Au3Pd2 (P4/mmm); r²SCAN; volume: 16.6 Å³/atom
FeCo7Ni2 (P-1); r²SCAN; states at the Fermi level: 0.86 per eV per atom